DFT results

When vanadium diphosphide (VP2) (space group C2/m) is calculated with vdW-DF, the density of electronic states g(E) within roughly 0.2 eV on either side of the Fermi level is 0.141 states/eV per atom.

When epsilon-Ag3Sn (space group Pmmn) is calculated with HISS, the density of electronic states g(E) within roughly 0.2 eV on either side of the Fermi level is 0.203 states/eV per atom.

We ran BEEF-vdW on TiReSSe3 (space group P3m1) and found that its density of electronic states g(E) within roughly 0.2 eV on either side of the Fermi level is 0.650 states/eV per atom, its spin polarization ratio near the Fermi energy is 61.55 % and its maximum atom-resolved spin moment is 0.740 μ_B.

When PdPt2Te3Se3 (space group R3) is calculated with MS-PBEl, the density of electronic states g(E) within roughly 0.2 eV on either side of the Fermi level is 0.377 states/eV per atom.

We ran rev-vdW-DF2 on Na2NiO2 (space group R-3m) and found that its density of electronic states g(E) within roughly 0.2 eV on either side of the Fermi level is 0.437 states/eV per atom, its spin polarization ratio near the Fermi energy is 76.22 % and its maximum atom-resolved spin moment is 0.973 μ_B.

When Hf3Mn2In (space group Cmmm) is calculated with DFT (LDA), the density of electronic states g(E) within roughly 0.2 eV on either side of the Fermi level is 0.702 states/eV per atom.

When Rh2ZnIn (space group P4/mmm) is calculated with BEEF-vdW, the density of electronic states g(E) within roughly 0.2 eV on either side of the Fermi level is 0.356 states/eV per atom and the avg. Fermi velocity vF is 5.608 10⁵ m/s.

When ScGe2InSe5 (space group P3m1) is calculated with DFT-r2SCAN, the density of electronic states g(E) within roughly 0.2 eV on either side of the Fermi level is 0.276 states/eV per atom.

When HfPdGa (space group P-6m2) is calculated with r²SCAN+SOC, the density of electronic states g(E) within roughly 0.2 eV on either side of the Fermi level is 0.671 states/eV per atom.

We ran AM05 on Ru2CoAl3 (space group P4/mmm) and found that its density of electronic states g(E) within roughly 0.2 eV on either side of the Fermi level is 0.691 states/eV per atom.

When Sr2YLaIr (space group P4/mmm) is calculated with r²SCAN-L, the density of electronic states g(E) within roughly 0.2 eV on either side of the Fermi level is 1.053 states/eV per atom.

When SrAg2SnGe (space group Imm2) is calculated with r²SCAN+SOC, the density of electronic states g(E) within roughly 0.2 eV on either side of the Fermi level is 0.262 states/eV per atom.